Simulation summary

DFT-r2SCAN predicts that orthorhombic CaAg10Al2 in Fmmm has a total magnetic moment per atom of 0.00 μ_B/atom.

DFT-r2SCAN gives corundum-type In2O3 a total magnetic moment per atom of 0.00 μ_B/atom.